Simulation summary

With ωB97M-V//ωB97X-D3(BJ), we obtain for gaseous GaMeBr2 (name: dibromo(methyl)gallium) a Ga 4p AO contribution to the excess-electron MO (optimized anion) of 30 %, a Ga 4s AO contribution to the excess-electron MO (optimized anion) of 28 %, a Br 4p AO contribution to the excess-electron MO (optimized anion) of 20 %, a C 2p AO contribution to the excess-electron MO (optimized anion) of 9 %, an excess-electron MO fraction outside the free atoms' occupied AO shells (optimized anion) of 8 % and a root-mean-square orbital radius r_rms of the excess electron (relaxed anion) of 2.2 Å.
With r²SCAN, we obtain for O-vacancy defect in a-In-Ga-Zn-O of metal composition In:Ga:Zn = 1:1:4 (atomic) (mean over samples, Fermi level at the conduction band minimum, against ½O2) (remark: a learned potential made the glass; not checked against measurements) a formation energy at the most stable site in charge state +2 of 2.06 eV and a formation energy at the most stable site in charge state 0 of 2.74 eV.
Calculations on a C atom (bonded to 3 H and C; one of 2 alike) of gaseous 1-methoxy-2-methyl-2-propanol (Hmmp) (isolated molecule) with r2SCAN on r2SCAN+rVV10 geometries yield a ground-state q_Bader(C) of 0.01 e, a Bader charge on C in the core-hole state, including the charge of the hole of -1.12 e and a spread of initial-state C 1s binding-energy shifts over like sites (maximum minus minimum) of 0.12 eV.
Calculations on a Cl atom (bonded to Bi; one of 3 alike) of gaseous bismuth trichloride (BiCl3) (isolated molecule) with r2SCAN+rVV10 yield a bond distance R(Cl–Bi) of 2.43 Å.
With TASK on r2SCAN+rVV10 geometries, we obtain for a shorted capacitor of polar (Pca21) HfO2 (001) between Ag(111) electrodes (8 cation planes thick, fcc Ag strained to fit the film, abrupt single-domain model, polarization counted from cubic fluorite) (remark: not checked against measurements) an out-of-plane E-field in the film (negative if depolarizing) of -2.1 MV/cm.
Calculations on the substitution of C6H4N3⁻ for H2O in aqueous [Bi(H2O)8]³⁺ to form [Bi(C6H5N3)(OH)(H2O)6]²⁺ (ligand, in any protonation state: benzotriazole) with ωB97M-V/SMD//B3LYP-D4 with 12 explicit outer waters (remark: this method missed its lab check; the method's mean absolute error on like measurements is 1.8 log units) yield a log₁₀ K_bind (25 °C) of 6.0 and a Δ_rG⦵(25 °C) of -34.0 kJ/mol.
Calculations on a C atom (bonded to H and 2 C; C-C 1.39 Å; the higher in binding energy of 2 such; one of 2 alike) of gaseous benzenethiol (PhSH) (isolated molecule) with PBEsol ΔSCF on r2SCAN+rVV10 geometries yield a C 1s binding energy (referenced to the vacuum level, calibrated to one measured line) of 290.42 eV and a C 1s BE shift from C with 4 bonded H neighbors in CH4 vapor of -0.42 eV.
Calculations on Sn on W's site in 2H-WSe2 (space group P63/mmc) with r2SCAN+rVV10 yield a net atomic charge of Sn from Bader analysis, defect charge state +1 of 1.31 e, a net atomic charge of Sn from Bader analysis, defect charge state -1 of 1.32 e and a net atomic charge of Sn from Bader analysis, defect charge state -2 of 1.36 e.
Calculations on CH2NH adsorbed at the (011) face of PtSi with Si termination (axis convention b < a < c) with rev-vdW-DF2 yield a minimum adsorbate–surface C–Si distance of 1.97 Å, a minimum adsorbate–surface N–Si distance of 1.75 Å, a C–H bond distance in the adsorbate of 1.10 Å, a C–N bond distance in the adsorbate of 1.49 Å and a N–H bond distance in the adsorbate of 1.02 Å.
With LDA, we obtain for Al/Ge co-doped ZrO2 (6.25/3.12 cat.%, antipolar o-phase, Pbca) with 1.56% of its O sites vacant for charge balance (stress-free, one quasi-random Zr29Al2GeO63 cell) (remark: not checked against measurements) a shortest lattice parameter of the pseudocubic cell of 4.969 Å, a median of the three pseudocubic lattice parameters of 4.996 Å and a max(a_pc, b_pc, c_pc) of 5.171 Å.
Calculations on a vacancy of O next to interstitial H in HfZrO4 (space group Pc) (an ordered alloy, in its lowest form at each charge) with HSE06 (remark: the supercell may bias an open shell's anisotropy; a charge isn't stable at this strain; not checked against measurements) yield a ΔE_form (+2% biaxial strain, (001) plane, q = -2, E_F at VBM) of 140 meV.
With ωB97M-V//ωB97X-D3(BJ), we obtain for the gas-phase dissociative electron attachment e⁻ + Ti(NEtMe)4 → Ti(NEtMe)3 + NEtMe⁻ (remark: not checked against measurements) a thermodynamic threshold (T = 0 K) of 2.68 eV.
With r²SCAN, we obtain for the N-vacancy pair (N_O–V_O) in IGZO (space group No. 10) (Ga and Zn ordered in rows, charge -1, C1 symmetry, atom: the defect's N, with 2 Ga and 2 Zn as neighbours) an Einstein frequency along the stiffest axis (all other atoms fixed) of 715 1/cm, an Einstein-oscillator wavenumber ν̃_E for one atom vibrating along its second-stiffest axis in an otherwise rigid lattice of 614 1/cm and an Einstein wavenumber along the softest principal axis (all other atoms fixed) of 484 1/cm.
With rev-vdW-DF2, we obtain for lone gold atom on a free-standing one-layer 1H-TaS2 membrane with one vacant S column (two S atoms missing) (where it lands) a Q_B(Au) of -0.56 e, a local magnetic moment on the Au atom from Hirshfeld partitioning of 0.00 Bohr magnetons, a total magnetisation of 0 Bohr magnetons and a distance of closest approach between Au and Ta atoms of 2.70 Å.
With r2SCAN on HSE06 geometries, we obtain for a substitutional Pt atom in diamond cubic silicon (charge -1, spin 1/2, about C1 symmetry, nucleus: Si with 1 Pt at 2.34 Å and 3 Si at 2.34 to 2.38 Å, 2.34 Å from the atom with the most spin) (remark: not the lowest state that a search found; the ground state is unsure) a Voronoi spin population of the atom of 0.171 electrons.
Calculations on tungsten (space group No. 229) (in shear on (123) along [11-1], other stresses relaxed) with r²SCAN yield a shear component of the Cauchy stress at an imposed shear strain of 21% of 21.3 GPa, a shear component of the Cauchy stress at an imposed shear strain of 22.5% of 21.5 GPa, a shear component of the Cauchy stress at an imposed shear strain of 24.5% of 21.2 GPa and a shear component of the Cauchy stress at an imposed shear strain of 28% of 17.6 GPa.